Computed values

Compound	Symmetry	Theory	Remark	Mean electron effective mass [electron masses]
Sr2HgF6	Immm	TASK	-	1.06
HfSeH2	R3m	DFT (PBEsol)	doubtful: the gap is so narrow that the bands may be inverted	0.29
Hf2Sn2Se5S3	Cm	HSE06+D3(BJ)	doubtful	0.49
KB2BiO6	R-3	DFT (PBEsol)	-	1.03
GaVO4	I-4	DFT (PBEsol)	-	2.35
LiScSSe	Cc	r2SCAN meta-GGA	-	1.11
cadmium diphosphate	C2/m	DFT-LDA	-	0.41
hexagonal trilithium phosphide	P63/mmc	SCAN	-	0.31
Ti4Pt4Ge3Si	Pmm2	DFT (PBEsol)	doubtful	0.55
Sc2ZnGeO6	R-3	HSE06 hybrid DFT	-	0.53
Ge2AsPSe2	P-1	DFT-LDA	doubtful: the gap is so narrow that the bands may be inverted	0.14
RbBe4As3	P4/mmm	r2SCAN meta-GGA	-	0.38